Computed values

| formula | case | method | remark | result |
|---|---|---|---|---|
| non-crystalline In-Zn oxide of metal composition In:Zn = 1:1 | O atom (bonded to 2 In and 2 Zn; 3.53 Å from the defect) at an O vacancy holding one H (charge +1; as H on metal; the missing O was bonded to 1 In and 3 Zn; nearest metals In at 1.8 Å, Zn at 2.1 Å, Zn at 2.3 Å, Zn at 3.1 Å and Zn at 3.3 Å) | LAK on r2SCAN geometries | such values missed their lab check; a learned potential made the glass; includes a lasting rearrangement of the glass | quadrupole coupling C_Q of ¹⁷O -3.46 MHz |
| amorphous mixed oxide of indium, gallium and zinc in the atomic proportions 1:4:1 | O atom (bonded to 1 In and 2 Ga; 3.33 Å from the defect) at interstitial H (charge -1; as H on metal; nearest metals Ga at 1.5 Å, Ga at 2.6 Å, Ga at 2.6 Å, In at 2.9 Å and Zn at 3.2 Å) | r²SCAN | such values missed their lab check; a learned potential made the glass; usually not the lowest form at this charge; includes a lasting rearrangement of the glass | quadrupole coupling C_Q of ¹⁷O 5.37 MHz; field-gradient asymmetry η 0.52 |
| non-crystalline Ga-Zn oxide of metal composition Ga:Zn = 5:1 | O atom (of a hydroxyl; neighbours Ga at 1.90 Å (which has 4 O), Ga at 2.04 Å (5 O); H at 0.982 Å; 0.98 Å from the defect) at interstitial H (charge +1; as a hydroxyl; nearest metals Ga at 2.3 Å, Ga at 2.4 Å, Ga at 2.6 Å, Zn at 2.6 Å and Ga at 3.1 Å) | r²SCAN | such values missed their lab check; a learned potential made the glass | quadrupole coupling C_Q of ¹⁷O 6.01 MHz; field-gradient asymmetry η 0.73 |
| non-crystalline Ga-Zn oxide of metal composition Ga:Zn = 2:1 | O atom (bonded to 3 Ga; to 2 Ga and 1 Zn without the defect; 2.86 Å from the defect) at an O vacancy (charge 0; the missing O was bonded to 3 Ga; nearest metals Ga at 1.4 Å, Ga at 1.9 Å, Ga at 2.7 Å, Zn at 3.2 Å and Ga at 3.5 Å) | HSE06 on r2SCAN geometries | such values missed their lab check; a learned potential made the glass | quadrupole coupling C_Q of ¹⁷O 5.44 MHz |
| a-Ga2O3 | O atom (bonded to 3 Ga at 1.83 to 2.01 Å) (the 2nd highest in coupling of 5 such), sample 6, generated by quenching, no defect introduced | LAK on r2SCAN geometries | such values missed their lab check; a learned potential made the glass | quadrupole coupling C_Q of ¹⁷O 5.85 MHz |
| amorphous mixed oxide of indium, gallium and zinc in the atomic proportions 1:3:2 | O atom (bonded to 2 In and 2 Zn at 1.95 to 2.14 Å), sample 6, generated by quenching, no defect introduced | r2SCAN with semicore states | such values missed their lab check; a learned potential made the glass | quadrupole coupling C_Q of ¹⁷O 0.99 MHz |
| amorphous In-Ga-Zn oxide (In:Ga:Zn = 4:1:1) | O atom (bonded to 2 In, 1 Ga and 1 Zn at 1.86 to 2.54 Å), defect-free, quenched sample 7 | LAK on r2SCAN geometries | such values missed their lab check; a learned potential made the glass | quadrupole coupling C_Q of ¹⁷O 2.92 MHz |
| amorphous In-Ga-Zn oxide (In:Ga:Zn = 5:1:6) | O atom (bonded to 3 In and 1 Zn; 2.93 Å from the defect) at an O vacancy (charge +2; the missing O was bonded to 3 In; nearest metals In at 2.1 Å, In at 2.3 Å, In at 2.4 Å, In at 3.0 Å and In at 3.2 Å) | HSE06 on r2SCAN geometries | such values missed their lab check; a learned potential made the glass | quadrupole coupling C_Q of ¹⁷O -2.15 MHz |
| amorphous In-Zn oxide (In:Zn = 5:1) | O atom (bonded to 3 In and 1 Zn; to 3 In without the defect; 3.10 Å from the defect) at an O vacancy holding one H (charge -1; as H on metal; the missing O was bonded to 4 In; nearest metals In at 2.0 Å, In at 2.2 Å, In at 2.3 Å, In at 2.4 Å and Zn at 3.3 Å) | HSE06 on r2SCAN geometries | such values missed their lab check; a learned potential made the glass; it may ionize in a larger cell; metals trap two of the electrons, and in HSE06 such forms are almost never as stable as charge +1 | quadrupole coupling C_Q of ¹⁷O -0.70 MHz |
| a-In2O3 | O atom (bonded to 4 In at 2.06 to 2.35 Å), sample 6, generated by quenching, no defect introduced | LAK on r2SCAN geometries | such values missed their lab check; a learned potential made the glass | quadrupole coupling C_Q of ¹⁷O 2.00 MHz |
| amorphous mixed oxide of indium, gallium and zinc in the atomic proportions 3:1:1 | O atom (bonded to 1 In and 2 Ga at 1.83 to 2.11 Å), sample 5, generated by quenching, no defect introduced | LAK on r2SCAN geometries | such values missed their lab check; a learned potential made the glass | quadrupole coupling C_Q of ¹⁷O 4.38 MHz |
| non-crystalline In-Ga oxide of metal composition In:Ga = 1:1 | O atom (bonded to 2 In and 2 Ga; to 1 In and 2 Ga without the defect; 3.43 Å from the defect) at interstitial H (charge -1; as a hydroxyl; nearest metals Ga at 2.3 Å, Ga at 2.6 Å, In at 2.6 Å, In at 2.9 Å and Ga at 3.1 Å) | r²SCAN | such values missed their lab check; a learned potential made the glass; metals trap two of the electrons, and in HSE06 such forms are almost never as stable as charge +1; includes a lasting rearrangement of the glass; the sign means little, as η is near 1 | quadrupole coupling C_Q of ¹⁷O -4.18 MHz; field-gradient asymmetry η 0.97 |